Relaxed structures from a DFT study of the aqueous cleavage of the Si-N bond of Si(OH)3-NH2 (a cluster model of silicon nitride) by HF2⁻; 6 further explicit waters

They can include metastable forms and fragments. Learned potentials proposed many of the starting structures.

The reactants' complex (2 F, 18 H, 1 N, 9 O and 1 Si atoms, charge -1, singlet), relaxed in B3LYP-D4 in a continuum of water:
31
pbc="F F F"
O 0.14 -1.662 0.936
Si 0.654 -0.388 1.795
O -0.313 -0.003 3.023
O 2.17 -0.5 2.341
N 0.605 1.002 0.615
F -2.002 1.543 0.051
F 1.798 -2.486 -0.723
O -2.085 -0.997 -0.789
O 1.695 -0.049 -1.791
O -2.712 0.943 2.469
O 3.785 -1.985 0.853
O -1.493 2.577 -2.299
O -0.773 -0.011 -3.07
H 0.788 -2.058 0.242
H 1.081 1.842 0.962
H 2.841 -1.031 1.816
H -0.385 1.277 0.381
H 1.062 0.727 -0.292
H -1.25 0.321 2.855
H -2.158 -0.06 -0.483
H -1.376 -1.363 -0.223
H 0.861 -0.039 -2.32
H 1.78 -0.986 -1.483
H -3.384 0.246 2.424
H -2.544 1.21 1.522
H 3.101 -2.233 0.167
H 4.449 -1.461 0.378
H -1.748 2.25 -1.396
H -2.312 2.92 -2.687
H -1.247 -0.477 -2.342
H -1.026 0.931 -2.931

The products' complex (2 F, 18 H, 1 N, 9 O and 1 Si atoms, charge -1, singlet), relaxed in B3LYP-D4 in a continuum of water:
31
pbc="F F F"
O -2.035 -1.933 1.09
Si -0.462 -1.524 1.297
O 0.467 -2.182 0.105
O -0.208 0.023 1.542
N -0.003 1.578 -0.742
F 0.006 -2.405 2.584
F -1.938 0.41 -2.152
O 2.205 0.306 -2.14
O -0.053 -1.382 -2.392
O 2.268 0.835 2.017
O -2.296 1.623 1.925
O 3.034 -1.01 0.091
O -3.446 0.03 -0.072
H -2.614 -1.244 0.657
H 0.237 -1.921 -0.834
H -1.484 1.044 1.837
H -2.9 0.191 -0.893
H -0.071 2.582 -0.555
H 0.744 -0.819 -2.486
H -0.027 1.034 0.159
H 2.92 0.543 -2.748
H -0.812 -0.736 -2.344
H 0.875 1.366 -1.245
H 2.509 0.602 2.926
H 1.316 0.534 1.91
H 2.899 -0.342 0.805
H -2.003 2.512 1.677
H -0.812 1.25 -1.334
H 2.204 -1.537 0.116
H -3.155 0.72 0.566
H 2.634 -0.148 -1.367

An intermediate (2 F, 18 H, 1 N, 9 O and 1 Si atoms, charge -1, singlet), relaxed in B3LYP-D4 in a continuum of water:
31
pbc="F F F"
O 0.496 1.481 0.982
Si -0.519 0.357 1.667
O -0.299 -1.248 1.29
O -1.552 0.774 2.914
N 0.837 0.128 3.066
F -1.756 0.601 0.49
F 1.177 -0.854 -2.433
O -2.722 -0.422 -1.895
O -0.557 0.969 -3.116
O -0.171 2.883 -1.237
O 2.587 0.209 -0.514
O -0.679 -2.162 -1.264
O 2.407 -2.081 1.087
H 0.158 1.976 0.191
H 1.742 -0.159 2.681
H -2.449 0.993 2.624
H 0.57 -0.587 3.75
H 0.995 0.993 3.589
H -0.573 -1.556 0.391
H -2.582 0.052 -1.053
H -2.12 -1.193 -1.788
H -1.388 0.546 -2.808
H 0.141 0.29 -2.899
H -1.007 3.366 -1.157
H -0.332 2.208 -1.952
H 2.058 -0.174 -1.267
H 1.93 0.701 0.021
H 0.087 -1.711 -1.74
H -0.545 -3.115 -1.372
H 2.62 -1.305 0.518
H 1.446 -1.961 1.235
